Calculated properties

Q: What does ωB97X-D3(BJ) give for gaseous GaCpMe2⁻ (doublet, rearranged, anion of: (cyclopentadienyl)dimethylgallium)?
A: The Ga partial atomic charge (Hirshfeld) is 0.15 e and the net Hirshfeld spin population at the Ga site is 0.68.

Task: estimate the DD-RSH-CAM result for platinum replacing boron in hexagonal BN.
Answer: most positive stable charge 1 e and lowest stable charge state q -3 e

Q: What does harmonic transition-state theory on rev-vdW-DF2 give for C₂H₄* dissociation to 2 CH₂* on Ir(211) (remark: this method missed its lab check on barriers)?
A: The 200 °C forward rate constant, log10(k/s⁻¹) is 2.4, the 300 °C forward rate constant, log10(k/s⁻¹) is 4.3, the 400 °C forward rate constant, log10(k/s⁻¹) is 5.7, the 300 °C reverse rate constant per site at unit coverages, log10(k/s⁻¹) is 1.6 and the log10 of the reactive sticking coefficient at 300 °C is 0.0.

Q: What does r2SCAN give for chlorine atom in place of aluminum at the Σ5 [001](310) symmetric tilt grain boundary in L12 Al₃Sc (Γ = 1/1.06 atoms/nm²) (remark: not checked against measurements)?
A: The ΔW_sep per solute atom (Rice-Wang), solute at the most stable site of either fracture surface, negative for embrittlement is -2.66 eV, the change in ideal work of separation per area, solute in its most stable free-surface site on either side is -0.40 J m-2 and the surface segregation energy from a substitutional site in bulk Al₃Sc, solute at its most stable site on either fracture surface (negative if bound) is -4.74 eV.

Q: What does r2SCAN-D4//ωB97X-D3(BJ) give for the gas-phase dissociative electron attachment e⁻ + ScCl3(NCMe) → ScCl2(NCMe)⁻ (rearranged) + Cl (NCMe: acetonitrile) (remark: not checked against measurements)?
A: The thermodynamic threshold (T = 0 K) is 1.78 eV.

Q: What does r2SCAN give for O-vacancy defect near the interface of an amorphous SiO₂ film on amorphous InGaZnO₄ (0.8 Å into the amorphous InGaZnO4 from interface 1, total charge 0, reaction: among the atoms of the O vacancy + H2, a step that breaks Ga-H, In-O, In-O, In-Si and O-H and forms Ga-H, In-O, In-O and Si-H) (remark: one path at one site in one model; a more direct path may be much lower; not checked against measurements)?
A: The energy barrier from the initial state to the transition state is 1.33 eV and the E_TS − E_FS is 1.61 eV.

Task: estimate the r2SCAN+rVV10 result for the reaction Si3H8(g) + H* → SiH3* + Si2H6(g) (exchange with a surface group; the molecule's Si atom gives one of its own H atoms to the leaving group, and takes the surface's) at a surface Si atom on (2×1) phase of H-covered Si(001) (2.36 nm² slab cell).
Answer: minimum possible magnitude of the imaginary frequency at the saddle point 77 cm-1

Q: What does r2SCAN+rVV10 give for one Rh atom on free-standing pristine monolayer h-BN, at 2% biaxial tension (at the transition state for passing through)?
A: The structural deformation energy of the sheet is 10.90 eV.

Task: estimate the r2SCAN-D4//ωB97X-D3(BJ) result for the gas-phase dissociation GeF4(SMe2) → GeF3(SMe2) + F (remark: not checked against measurements).
Answer: 0 K bond dissociation energy 4.95 eV

Task: estimate the one-shot HSE06 on r2SCAN+rVV10 orbitals and geometries result for a free-standing (100) film of 6 cation layers cut from rutile (P42/mnm) SnO2 (at -2% biaxial strain, bare) (remark: not checked against measurements).
Answer: surface formation energy (mean of both faces, relative to the equally strained crystal) 1.31 J m-2, energy relative to the bulk rutile (P42/mnm) phase without strain 420.1 meV per cation and energy of the equally strained crystal that it was cut from relative to the bulk rutile (P42/mnm) phase without strain 22.6 meV per cation

Task: estimate the harmonic transition-state theory on RPBE//rev-vdW-DF2 result for the reaction Ti(CH₃)Cl₃* + H* → TiCl₃* + CH₄* on Al-terminated γ-TiAl(110) (remark: a much lower path may exist).
Answer: log10 of the forward rate coefficient in s⁻¹ per surface site at 200 °C, for unit coverages of the reactants 0.0, log10 of the forward rate coefficient in s⁻¹ per surface site at 300 °C, for unit coverages of the reactants 2.4 and log10 of the forward rate coefficient in s⁻¹ per surface site at 400 °C, for unit coverages of the reactants 4.0

Q: What does scalar-relativistic r2SCAN give for an isolated neutral Pd–Pt atom pair (lowest electronic state identified)?
A: The relative energy E_rel of the second-lowest vs. the lowest electronic configuration found at 1.6 Å is 0.24 eV, the relative energy E_rel of the second-lowest vs. the lowest electronic configuration found at 1.8 Å is 0.13 eV, the relative energy E_rel of the second-lowest vs. the lowest electronic configuration found at 2 Å is 0.02 eV and the relative energy E_rel of the second-lowest vs. the lowest electronic configuration found at 2.2 Å is 0.02 eV.